First-principles data

PET-OMat-S (machine-learned potential) predicts that Y₂CH₂ [I4̄m2] has a V/N of 21.7 Å³/atom. MACE-MPA-0 (machine-learned potential) predicts that TiNbSi₄ [F222] has a V/N of 14.5 Å³/atom. r2SCAN+rVV10 gives LaScTa2S8 [Cm] a reciprocal of the direction-averaged inverse hole effective mass of 2.236 m_0. DFT-LDA gives Cs₂Pb₂Cl₃Br₃ [Cm] (+1.6% equibiaxial strain in (100), other strain components zero) a mean distance to the closest neighbouring atom of 3.007 Å, a smallest first-neighbour distance of chlorine of 2.799 Å and a longest Cl bond length in the first coordination shell of 2.871 Å. HSE predicts that In₄GaAs₂Bi₃ [I4̄m2] has a calculated band-gap energy of 0.00 eV. DFT-LDA predicts that 1:2 ordered perovskite barium magnesium niobate (ε_[0001] = -3.6%, uniaxial) has an electron effective mass m* of 0.67 m_0. GGA-PBE predicts that Ag2PdBr4 [P4/mmm] has a calculated band-gap energy of 0.40 eV. PW91 predicts that HfTi₂Ta₃N₆ [Pmm2] (under uniaxial strain of +1.5% in the [001] direction, other dimensions fixed) has a density of electronic states g(E) within roughly 0.4 eV on either side of the Fermi level of 0.424 states/eV per atom. HSE06@PBE gives MgCdGa₂Al₂O₈ [Imm2] (ε_[100] = +1%, uniaxial) a calculated band-gap energy of 4.44 eV. r2SCAN+D4 gives La₈Te [P6̄2m] a density of electronic states g(E) within roughly 0.2 eV on either side of the Fermi level of 1.364 states/eV per atom. DFT-LDA gives Ga₃Al₃PSb₅ [P3m1] a V/N of 26.9 Å³/atom. DFT-LDA gives Co₃PdB₂ [Fmm2] a magnetization M of 0.37 Bohr magnetons per atom. GGA-PBEsol gives TaNb₂CN₂ [Imm2] (+1.5% biaxial strain parallel to (001)) a V/N of 10.9 Å³/atom. DFT-LDA predicts that Cr₃Se₄ [C2/m] (NM calculation) (remark: doubtful: it includes the strain energy of another functional's geometry) has a total energy with respect to the ferromagnetically initialized calculation of -163.6 meV per Cr atom. GFN1-xTB (tight binding) gives Ag₂ClBr [P4/mmm] a V/N of 23.5 Å³/atom. In the lab, HgCl (I4/mmm) shows a density of 7.15 g/cm³ (tetragonal, 293 K) and a = 4.478, c = 10.91 Å (calomel, 299 K, X-ray diffraction). r2SCAN+D3(BJ) gives calomel (dimercury dichloride) a ρ of 7.194 g/cm^3, a mean distance to the closest neighbouring atom of 2.458 Å, a cell length a of 4.442 Å, a cell parameter along the c axis of 11.04 Å and an average distance from the Cl site to the atoms in its nearest-neighbour shell of 2.458 Å.